Calculated properties

With r²SCAN+rVV10, we obtain for H-adatom-decorated Cr_Mo in isolated 1L 2H-MoTe2 (remark: the same atoms are lower as another defect; such values missed their lab check) a transition level above valence band (-1/-2) of 1.50 eV, a transition level below conduction band (-1/-2) of -0.33 eV and a transition level relative to the vacuum level (-1/-2) of -3.58 eV.
Calculations on Bi on Te's site in Mg3CdTe4 (P-43m) (an ordered alloy) with G₀W₀@r²SCAN + r²SCAN+rVV10 relaxation energies (remark: spin-orbit coupling matters here, and is left out; the host's gap may be too narrow; not converged with the cell's size; not checked against measurements) yield a transition level above valence band (0/-1) of 1.47 eV.
With HISS, we obtain for Ge on Ga's site next to a vacancy of N in wurtzite GaN (P63mc) (net spin 1 μB at charge +1 and 0 μB at charge 0) (remark: this method missed its lab check) a transition level above valence band (+1/0) of 2.96 eV and a transition level below conduction band (+1/0) of 1.10 eV.
Calculations on hafnium-site potassium (K_Hf) in Hf1 O4 Zr1 (Cmmm, orthorhombic) with r²SCAN with HSE06 band edges + a polaron self-interaction correction (remark: the host's gap may be too narrow; the carriers probably lie mostly on the host's atoms) yield a transition level above valence band (-2/-3) of 1.08 eV and a transition level below conduction band (-2/-3) of 4.22 eV.
Calculations on titanium-site copper (Cu_Ti) in tetragonal SrTiO3 (I4/mcm, tetragonal) (total magnetization (μB): 2 for q = -1, 1 for q = -2) with DFT (r2SCAN) (remark: depends on the cell's size; may include a distortion of the host itself; this method missed its lab check) yield a transition level above valence band (-1/-2) of 1.20 eV and a transition level below conduction band (-1/-2) of 1.11 eV.
With hybrid DFT (HSE06), we obtain for a nitrogen–silicon defect pair (N_O–Si_Al) in θ-Al2O3 (C2/m, monoclinic) (global-minimum configuration found for each charge state) (remark: the pair may not be bound; not checked against measurements) a transition level above valence band (+2/+1) of 0.50 eV, a pressure coefficient of the transition level's height above the valence band (+2/+1) of -14 meV/GPa and a pressure coefficient of the transition level's depth below the conduction band (+2/+1) of 59 meV/GPa.
Calculations on a vacancy of Y in cubic Y2O3 (Ia-3) (on the Y site with 6 O neighbours at a mean 2.28 Å, net spin 0 μB at charge -1 and 1 μB at charge -2, in a metastable form at charge -2) with DFT (r2SCAN) (remark: one charge is never the lowest (negative U); this method missed its lab check) yield a transition level above valence band (-1/-2) of 0.94 eV and a transition level below conduction band (-1/-2) of 3.73 eV.
With hybrid DFT (HSE06), we obtain for a calcium–fluorine defect pair (Ca_Ga–F_O) in monoclinic Ga2O3 (global-minimum configuration found for each charge state) (remark: not checked against measurements) a transition level above valence band (+1/0) of 0.46 eV, a pressure coefficient of the transition level's height above the valence band (+1/0) of -6 meV/GPa and a pressure coefficient of the transition level's depth below the conduction band (+1/0) of 53 meV/GPa.